Computed values

Q: What does strained cells' levels (r2SCAN, without spin-orbit coupling) give for wurtzite GaP (P63mc) (temperature: 300, bands: hse06, carriers: holes, doping: 19)?
A: The hole deformation potential is 2.7 eV.

Q: What does strained cells' levels (r2SCAN, without spin-orbit coupling) give for MgSn$_4$Te$_5$ (C2/m) (temperature: 600, bands: hse06, carriers: holes, doping: 19)?
A: The hole deformation potential is 3.7 eV.

Task: estimate the strained cells' levels (r2SCAN, without spin-orbit coupling) result for YCuTe$_2$ (P3m1) (temperature: 900, bands: hse06, carriers: holes, doping: 19).
Answer: hole deformation potential 1.7 eV

Task: estimate the strained cells' levels (r2SCAN, without spin-orbit coupling) result for ordered Hg$_{0.75}$Zn$_{0.25}$S (Pmn2$_1$).
Answer: hole deformation potential 2.9 eV

Q: What does strained cells' levels (r2SCAN, without spin-orbit coupling) give for SnTe (Pnma) (temperature: 300, bands: hse06, carriers: holes, doping: 19)?
A: The hole deformation potential is 3.1 eV.

Q: What does strained cells' levels (r2SCAN, without spin-orbit coupling) give for Zn$_{11}$SiSb$_9$As (P1) (temperature: 600, bands: hse06, carriers: holes, doping: 19)?
A: The hole deformation potential is 1.7 eV.

Task: estimate the strained cells' levels (r2SCAN, without spin-orbit coupling) result for CuHgZnGaTe$_4$ (I$\bar{4}$) (temperature: 900, bands: hse06, carriers: holes, doping: 19).
Answer: hole deformation potential 2.3 eV

Task: estimate the strained cells' levels (r2SCAN, without spin-orbit coupling) result for AgGaTe2 (I-42d) (temperature: 600, bands: hse06, carriers: holes, doping: 19).
Answer: hole deformation potential 2.8 eV

Q: What does strained cells' levels (r2SCAN, without spin-orbit coupling) give for stannite Cu$_2$CdSiTe$_4$ (temperature: 300, bands: hse06, carriers: holes, doping: 19)?
A: The hole deformation potential is 2.1 eV.

Task: estimate the strained cells' levels (r2SCAN, without spin-orbit coupling) result for HgAsP (P4$_1$2$_1$2) (temperature: 600, bands: hse06, carriers: holes, doping: 19).
Answer: hole deformation potential 2.1 eV

Task: estimate the strained cells' levels (r2SCAN, without spin-orbit coupling) result for ZnSb$_2$ (P2$_1$/c) (temperature: 600, bands: hse06, carriers: holes, doping: 19).
Answer: hole deformation potential 2.8 eV

Task: estimate the strained cells' levels (r2SCAN, without spin-orbit coupling) result for CuAu$_3$Ga$_2$Al$_2$Te$_8$ (P$\bar{4}$) (temperature: 900, bands: hse06, carriers: holes, doping: 19).
Answer: hole deformation potential 2.0 eV